Crystal & Space group & System & Theory & Atomic volume [Å3/atom] \\
\hline
HfSnO4 & R-3m & - & SevenNet-l3i5 (machine-learned potential) & 11.2 \\
K$_4$BiAsO$_5$ & #38 & - & PBEsol+D3 & 20.9 \\
lithium manganese aluminum fluoride (LiMnAlF$_6$) & #150 & - & PBE+U & 11.3 \\
Fe$_2$Co$_2$PdPtMnNi & #160 & pressure: 3 GPa & MACE-MPA-0 (machine-learned potential) & 12.7 \\